crystal, space group, case, functional, remark, result
wurtzite ZnO, "P63mc, hexagonal", "silver on the zinc site (Ag_Zn), net spin 1 μB at charge 0 and 0 μB at charge -1", DD-r2SCAN, -, total mass-weighted distortion ΔQ (0/-1) 1.87 amu^½ Å; peak atomic displacement for the 0/-1 charge-state pair 0.18 Å
unsupported (100) nanosheet comprising 8 cationic layers of t-ZrO2 (P42/nmc), -, "indexed on a 3.6 × 3.6 × 5.2 Å cell, with 1 × (O replaced by 2 F) on each face per 37 Å² cell", r2SCAN+rVV10, not checked against measurements; it may have no barrier to the lower form; only metastable, "surface energy per unit area (mean of both faces, relative to the crystal and free HF and H2O at 0 K) 0.53 J/m^2; excess energy over the bulk monoclinic (P21/c) polymorph and free HF and H2O molecules at 0 K 215.6 meV per cation; relative energy (vs. this slab's lowest-energy structure found) 2 meV per cation; absolute value of the vacuum-level discontinuity across the film 0.00 eV"
isolated Mo adatom on the bare TiC(100) surface, -, -, transition-state theory on rev-vdW-DF2 with r2SCAN+rVV10's prefactor, the same calculation in r2SCAN+rVV10 missed its lab check on barriers, Γ_hop per path in the easiest direction at 25 °C 0.00015 s⁻¹; Γ_hop per path in the easiest direction at 100 °C 0.36 s⁻¹; Γ_hop per path in the easiest direction at 250 °C 2600 s⁻¹; Γ_hop per path in the easiest direction at 400 °C 350000 s⁻¹
the gas-phase reaction Mn(iPr-amd)2 + NH3 → Mn(NH2)(iPr-amd) + HiPr-amd, -, "iPr-amd: N,N'-diisopropylacetamidinato", transition-state theory on ωB97M(2)//PBE0-D3(BJ), not checked against measurements; the saddle lies below the separated products; the reactants first form a complex; the barrier from the reactants' complex may be much higher, decadic logarithm of the rate per molecule (s⁻¹) at T = 200 °C with 100 Pa of the co-reactant -0.9; decadic logarithm of the rate per molecule (s⁻¹) at T = 300 °C with 100 Pa of the co-reactant 1.0; decadic logarithm of the rate per molecule (s⁻¹) at T = 400 °C with 100 Pa of the co-reactant 1.9
wet-etch step in which H3PO4 in water breaks the Y-O bond of the Y2O3 cluster model Y(OH)F(H2O)-OY(OH)2(H2O), -, "3 further explicit waters, etchant at 1 mol/L, an alternative to the lowest path found, a path on which the metal first binds the new group", ωB97M-V/C-PCM//B3LYP-D4, "this method missed its lab check; rough, as a constrained structure stands in for a saddle; the metal has fewer neighbors than in many solids, so may react far more easily than its film; the metal may hold too few waters; ωB97M-V's barriers on metals are below measured ones; forms with a further bridge, which can be much lower, were left out", "ΔG‡(25 °C, largest rise from reactants or any earlier minimum) 29.0 kJ mol⁻¹"
ZrS⁻ → S⁻ + Zr (gas phase), -, -, ωB97M-V//ωB97X-D3(BJ), not checked against measurements; an atom's spin-orbit lowering may be too small, D(0 K) 4.73 eV
RuF⁺ + Cl + 2e⁻ channel in electron ionization of gaseous RuFCl, -, -, PBE0-D3(BJ)//ωB97X-D3(BJ), not checked against measurements, thermochemical reaction threshold ΔE(0 K) 12.52 eV
self-trapped holes (a peroxide at charge +2) in amorphous In-Ga-Zn oxide (In:Ga:Zn = 3:1:1), -, "mean over sites at the top of the valence band, Fermi level at the conduction band minimum, against the perfect film", HSE06 (relaxed in HSE06), "a learned potential made the glass; not checked against measurements, and a related check on crystals missed", formation energy in charge state +2 2.76 eV; formation energy in charge state +1 1.69 eV